Computed values

BEEF-vdW gives CoAu2Sn4 (C2/m) (remark: doubtful: it includes the strain energy of another functional's geometry) a formation energy of -0.05 eV/atom.

MACE-MPA-0 (machine-learned potential) gives Al2Co5Mo (R-3m, no. 166) a formation energy of -0.20 eV/atom.

GGA-PBEsol gives Co8Pt3Fe (P2/m, no. 10) a formation energy of -0.05 eV/atom.

r2SCAN+rVV10 predicts that ordered ScBiTe0.5Se0.5 (P4mm, no. 99) has a formation energy of -0.94 eV/atom.

SCAN predicts that Mo2TiSe2Te4 (P3m1, no. 156) (remark: doubtful: it includes the strain energy of another functional's geometry) has a formation energy of -0.55 eV/atom.

MACE-MPA-0 (machine-learned potential) gives Ag3InAl2Se6 (I-4) a formation energy of -0.57 eV/atom.

SevenNet-l3i5 (machine-learned potential) gives NaCl-type YSe a formation energy of -1.77 eV/atom.

rev-vdW-DF2 gives ordered CrGaSe0.5S2.5 (Cm, no. 8) (spin-polarized, FM) a formation energy of -0.74 eV/atom.

SevenNet-0 (machine-learned potential) gives PtPdRb2O4 (Amm2, no. 38) a formation energy of -0.96 eV/atom.

GGA-PBEsol predicts that BaLu2PdO5 (P4/mbm) has a formation energy of -2.70 eV/atom.

RPA@r2SCAN gives Ca2C (Fm-3m) a formation energy of 0.28 eV/atom.

PET-OMAD-S (machine-learned potential) gives Al2Zn5Ca2 (P4/mmm, no. 123) a formation energy of -0.10 eV/atom.

TM gives AuIrBa2 (R3m, no. 160) (remark: doubtful: it includes the strain energy of another functional's geometry) a formation energy of -0.15 eV/atom.

SevenNet-0 (machine-learned potential) predicts that FeV3Nb2 (R-3m, no. 166) has a formation energy of -0.14 eV/atom.

r²SCAN gives ZnNi9Sb2 (I4/mmm, no. 139) (ordered, space group I4/mmm, 67% unlike pairs) a formation energy of -0.11 eV/atom.

vdW-DF3-opt2 gives Cu2Mg2Ba3Sb4 (P-3m1, no. 164) a formation energy of -0.77 eV/atom.

SG4 predicts that Mg2SnPbSe4 (R3m, no. 160) (remark: doubtful: it includes the strain energy of another functional's geometry) has a formation energy of -0.81 eV/atom.

MS1 predicts that FeCo2NiPd (P-1) (P-1 order with 80% unlike pairs) (remark: doubtful: it includes the strain energy of another functional's geometry) has a formation energy of -0.05 eV/atom.

PET-OMAD-S (machine-learned potential) gives ordered Al0.125In0.375Ga0.5P0.75Sb0.25 (Pm, no. 6) a formation energy of -0.24 eV/atom.

OFR2 gives ZnSn4Te5 (R-3m, no. 166) (remark: doubtful: it includes the strain energy of another functional's geometry) a formation energy of -0.24 eV/atom.

r2SCAN+rVV10 gives Hf3Mn2Ag (P4/mmm) a formation energy of -0.06 eV/atom.

r²SCAN gives Cu2In2SiGeSe8 (C2) a formation energy of -0.50 eV/atom.

HSE06 gives NbInO4 (P-1, no. 2) a formation energy of -2.26 eV/atom.

rev-vdW-DF2 gives NbHf2Se3Te3 (P3m1, no. 156) a formation energy of -0.90 eV/atom.